When the reaction MoO2(NH)Cl* → MoO2NCl* + H* on Mo/N-terminated β-Mo2N(001) is calculated with harmonic transition-state theory on optB88-vdW//rev-vdW-DF2 (remark: the same calculation in rev-vdW-DF2 missed its lab check on barriers), the log10 of the backward rate constant in s⁻¹ (300 °C, per site at unit coverages) is 3.8.

We ran r2SCAN on sphalerite-type AlN with Zn and Ta occupying 4.17% and 2.08% of the cation sublattice, respectively (σ = 0, single SQS configuration, Al45Zn2TaN48) (remark: not checked against measurements) and found that its energy relative to the wurtzite phase is 57.3 meV per formula unit.

When near-interfacial V_O in an amorphous HfO2/In3GaZn2O8 bilayer, both layers amorphous (1.4 Å into the amorphous HfO2 from interface 2, total charge 0, reaction: the O vacancy + H2 → 2 H on its cations) is calculated with RPBE + transition-state theory with a kT/h prefactor (remark: one path at one site in one model; the H2 is bound to the site; not checked against measurements), the log10 of the zero-point-corrected reverse rate per second (at 125 °C) is -1.1 and the log10 of the zero-point-corrected reverse rate per second (at 400 °C) is 4.8.

When gaseous SiFClBr (name: bromochlorofluorosilyl radical) is calculated with ωB97M-V without VV10//ωB97X-D3(BJ), the dipole moment is 0.87 D.

We ran PBEsol on monoclinic (P21/c) HfO2 with Gd on 6.25% of the cation sites, Sc on 6.25% of the cation sites and compensating vacancies on 3.12% of the O sites (stress-free, one quasi-random Hf28Gd2Sc2O62 cell) (remark: not checked against measurements; 4f levels left out) and found that its theoretical band gap (counting any defect levels) is 3.84 eV.

We ran r²SCAN+rVV10//rev-vdW-DF2 on Al(CH3)Br2 adsorbed on the Al-terminated Al3Ti(110) surface (remark: the same calculation in rev-vdW-DF2 missed its lab check) and found that its adsorption energy (negative if bound) is -1.96 eV and its formation energy (against Al(s), HBr(g), CH4(g) and H2(g)) is -3.50 eV.

When HCOOH on θ-TaN(0001) capped by one full layer of NH standing in for the next N layer (intact molecule, surface coverage 1.12 nm^-2) is calculated with r²SCAN+rVV10 (remark: an idealized termination), the shortest hydrogen bond (O-H···N, from the adsorbate's H to the acceptor) is 2.06 Å, the largest change in O-H bond length on adsorption is 0.025 Å, the largest change in C-O bond length on adsorption is -0.016 Å and the largest change in C-H bond length on adsorption is 0.002 Å.

When near-interfacial V_O in an amorphous Al2O3/InGaZn4O7 bilayer, both layers amorphous (2.1 Å into the amorphous Al2O3 from interface 2, total charge +2, reaction: H in the O vacancy + H on a nearby anion → the vacancy + H2) is calculated with r2SCAN (remark: one path at one site in one model; the products have a lower arrangement; not checked against measurements), the reverse barrier is 0.26 eV and the reaction energy (final less initial state) is 1.15 eV.

We ran PBEsol on Ca2Cu2Ga (Immm, orthorhombic) (structure optimized with r2SCAN, axes chosen so that c > b > a) and found that its ballistic conductance per area (across the (001) plane) is 0.271 ×10¹⁵ S/m², its ballistic conductance per area (across the (100) plane) is 0.575 ×10¹⁵ S/m², its ballistic conductance per area (across the (010) plane) is 0.475 ×10¹⁵ S/m², its ballistic conductance per area (across the (110) plane) is 0.584 ×10¹⁵ S/m², its ballistic conductance per area (across the (101) plane) is 0.555 ×10¹⁵ S/m² and its ballistic conductance per area (across the (011) plane) is 0.426 ×10¹⁵ S/m².

When Ir-site V at the (111) ISF in Ir (Fm-3m, cubic) is calculated with RPBE on r²SCAN geometries (remark: not checked against measurements), the segregation energy (on the site nearest the fault plane, negative if bound) is -0.254 eV.

We ran CCSD(T)//ωB97X-D3(BJ) on gaseous SiCl (name: chlorosilylidyne radical) and found that its adiabatic ionization energy is 7.30 eV and its adiabatic electron affinity is 1.22 eV.

When Ru dissolved interstitially in a-SiCN:H with 39% H (charge q = +3, E_F − E_VBM = E_g/2, mean of the per-cell minimum-energy sites) is calculated with DD-PBE0 on r²SCAN geometries (remark: not checked against measurements; the glass is a bond-switching model; charge or spin leaves the guest in some cells; an electronic state is unsure; the glass settled further in some cells), the solution energy (against a free Ru atom) is 1.94 eV.